Simulation summary

When the (001) surface of Au5Zn2Al2 [C2/m] (10.4 Å film) is calculated with GGA-PBEsol, the work function is 4.58 eV.
When Ta₁₁W(010) surface [Cmmm, #65] (20.8 Å slab) is calculated with r²SCAN+SOC, the work function is 4.83 eV.
When ScHf₅C₆(010) surface [C2/m, #12] (9.8 Å slab) is calculated with GGA-PBEsol, the work function is 3.75 eV.
We ran r²SCAN on the (11-20) surface of Ti3TaAl2C2 [P3m1] (4.6 Å film) and found that its work function is 3.80 eV.
When Au₅Zn₂Ga₂(110) surface [C2/m, #12] (7.8 Å slab) is calculated with r²SCAN, the work function is 4.73 eV.
We ran HSE on the (110) surface of AuAgCuIn3 [C2/m] (14.1 Å film) and found that its work function is 4.17 eV.
We ran r²SCAN on RuPt₂Au(112̄0) surface [R3̄m, #166] (4.1 Å slab) and found that its work function is 5.24 eV.
We ran r²SCAN on a thin (110)-oriented layer of MgRu₂Al₃ (thickness t ≈ 9 Å (ordered-cell indices), Ga substitution at the outermost Al sites) and found that its work function is 4.35 eV.
When a thin (100)-oriented layer of HfRhSi (around 13 Å in thickness) is calculated with r²SCAN, the work function is 2.96 eV.
When LiTiTe₂(101̄0) surface [P3̄m1, #164] (10.1 Å slab) is calculated with BEEF-vdW, the work function is 4.76 eV.
When Ba₄LaO₅(100) surface [I4, #79] (4.3 Å slab) is calculated with GGA-PBEsol, the work function is 1.98 eV.
We ran GGA-PBEsol on BaAgGa₃(100) surface [I4mm, #107] (9.0 Å slab) and found that its work function is 3.46 eV.
When a thin (110)-oriented layer of LuCd (around 13 Å in thickness) is calculated with MS1, the work function is 3.84 eV.
When RhPd₄Ni₄(110) surface [I4/mmm, #139] (16.8 Å slab) is calculated with r²SCAN, the work function is 4.84 eV.
When ScNbSi(100) surface [I4/mmm, #139] (7.7 Å slab) is calculated with GGA-PBEsol, the work function is 3.68 eV.
When the (101̄0) facet of kotulskite (PdTe) (3.6 Å slab) is calculated with GGA-PBEsol, the work function is 4.70 eV.